Computed values

Compound	Symmetry	System	Method	Remark	Result
α-cristobalite SiO2(101) surface with 4.9 F atoms per nm²	-	Ta atom (bonded to 5 Cl, and to F of the surface) of intact adsorbed TaCl5, surface coverage 0.61 nm⁻²	PBEsol ΔSCF on r2SCAN+rVV10 geometries	its lab check passed, but had no case like this; its calibration, in a metal, may not carry over; less sure for a transition metal in a compound	E_B(Ta 4f7/2) (adsorbate-free surface E_vac = 0, calibrated to one experimental line) 32.67 eV
o-hafnium(IV) oxide	Pca21, No. 29	C substitutional on O neighboring a Sc substitutional on Hf (C_O–Sc_Hf), charge 0, spin 1/2, on the O site with 3 Hf at a mean 2.10 Å, about C1 symmetry, nucleus: Hf with 6 O at 2.08 to 2.31 Å and 1 C at 2.35 Å, 2.35 Å from the atom with the most spin	PBEsol on HSE06 geometries	this charge is never the stable one; the electron may be partly the host's own	net spin within the atom's Voronoi cell 0.066 electrons